[r²SCAN, for the best-conducting or the mean polarisation] W₃SiP₂ (Amm2), wavelength: 633, thickness: 10: lowest plasmon energy (best-conducting or mean polarization) = 23.27 eV
[r²SCAN+rVV10] SrGeSeS (P21): pressure coefficient of the mean refractive index = 49.62 10⁻³ per GPa, max. stress optical coefficient (SOC) = 77.74 per TPa, largest longitudinal-mode acousto-optic figure of merit = 268.62 10⁻¹⁵ s³/kg, maximum Brillouin figure of merit n⁷p²/(ρv) = 4069 10⁻⁹ m² s/kg
[DFT-r2SCAN] TlSbSe₂ (C2/c): calculated energy band gap = 0.97 eV [experiment: TlSbSe2 (monoclinic, P21): band gap = 0.82 eV (single crystal)]
[DFT-r2SCAN] Ca₂BiH₂ (I4/mmm): ΔEf = -0.83 eV per atom
[DFT-r2SCAN] α-Al₄SiC₄: ΔEf = -0.09 eV per atom
[DFT-r2SCAN] KBrO₃ (R3m): max. k_t² = 39.7 %, highest longitudinal piezoelectric charge constant = 44.7 pC/N, maximum longitudinal piezoelectric stress coefficient = 0.87 C/m2, maximum effective transverse piezoelectric coefficient e31,f = 0.28 C/m2, largest g33 over all crystal orientations = 534.3 mV m/N, (e31,f²/ε)_max = 0.9 GPa
[time-dependent LDA] Cs₂LiFeCl₆ (Fm3̄m): energy of the dominant peak in the electron energy-loss spectrum from time-dependent DFT = 22.5 eV
[DFT-r2SCAN] Ni₂Be₄P (P4/mmm): net spin moment = 0.00 μB/atom
[DFT-PBEsol] Ba2Mg (I4/mmm): electron-phonon-coupling-weighted log-average phonon energy = 8.0 meV, intrinsic London penetration depth = 76 nm, ξ0 (clean limit) = 1555 nm, λ⟨ω²⟩ = 48 meV²
[r²SCAN+rVV10, from the optical spectrum] Zr₄Si₃Sb₅ (P4̄m2): intraband plasma energy ħω_p = 3.83 eV
[r²SCAN+rVV10] K3Na(SO4)2 (P-3m1): εs = 6.7
[DFT-r2SCAN] Sc₂TaAlC₂ (P6₃/mmc): energy width of the hyperbolic regime = 0.48 eV, chroma = 9, L* = 76, a* value = 3, colour coordinate b* = 8, minimum plasma frequency over polarization directions = 1.52 eV